* hexagonal MgMnGe [P-62m, #189]: r²SCAN mass per unit volume 4.87 g/cc, energy relative to competing phases 64 meV atom⁻¹, E_coh per atom 3.18 eV atom⁻¹, DOS(EF) 0.41 per eV per atom